{"formula": "vanadium dioxide", "sg": "Pca2₁, no. 29", "xc": "the RPA on the spins' coupling (on r2SCAN+U's orbitals)", "lead of parallel spins by the RPA [meV per magnetic atom]": 12}
{"formula": "CrSbF10", "sg": "P21/c", "xc": "the RPA on the spins' coupling (on r2SCAN+U's orbitals)", "remark": "too small to rank the orders", "lead of parallel spins by the RPA [meV per magnetic atom]": 0.0, "lead of the best antiparallel order over parallel spins by the RPA [meV per magnetic atom]": 0.0}
{"formula": "Ba₂NbMoO₆", "sg": "Fm-3m, no. 225", "xc": "the RPA on the spins' coupling (on r2SCAN+U's orbitals)", "lead of parallel spins by the RPA [meV per magnetic atom]": -109}
{"formula": "spinel manganese ferrite", "sg": "Fd-3m, no. 227", "xc": "the RPA on the spins' coupling (on r2SCAN+U's orbitals)", "lead of parallel spins by the RPA [meV per magnetic atom]": -168, "coupling across one anion by the RPA [meV]": -21.0}
{"formula": "alpha-chromium tetrafluoride", "xc": "the RPA on the spins' coupling (on r2SCAN+U's orbitals)", "lead of parallel spins by the RPA [meV per magnetic atom]": -14}
{"formula": "Sr₃Co₂O₅Br₂", "sg": "Imm2, no. 44", "xc": "the RPA on the spins' coupling (on r2SCAN+U's orbitals)", "lead of parallel spins by the RPA [meV per magnetic atom]": -330}
{"formula": "cobalt trifluoride", "sg": "C2/m, no. 12", "xc": "the RPA on the spins' coupling (on r2SCAN+U's orbitals)", "lead of parallel spins by the RPA [meV per magnetic atom]": -122, "coupling across one anion by the RPA [meV]": -20.3}
{"formula": "MnNH·NH3", "sg": "P21/c", "xc": "the RPA on the spins' coupling (on r2SCAN+U's orbitals)", "lead of parallel spins by the RPA [meV per magnetic atom]": -737}
{"formula": "pyrochlore Y₂V₂O₇", "xc": "the RPA on the spins' coupling (on r2SCAN+U's orbitals)", "remark": "too small to rank the orders", "lead of parallel spins by the RPA [meV per magnetic atom]": 3}
{"formula": "Mg₆Mo₂O₉", "sg": "P-31m, no. 162", "xc": "the RPA on the spins' coupling (on r2SCAN+U's orbitals)", "lead of parallel spins by the RPA [meV per magnetic atom]": -475}
{"formula": "ilmenite-type CoMnO₃", "xc": "the RPA on the spins' coupling (on r2SCAN+U's orbitals)", "lead of parallel spins by the RPA [meV per magnetic atom]": -84}
{"formula": "cuprous ferrite", "sg": "Pna2₁, no. 33", "xc": "the RPA on the spins' coupling (on r2SCAN+U's orbitals)", "lead of parallel spins by the RPA [meV per magnetic atom]": -227, "coupling across one anion by the RPA [meV]": -56.8}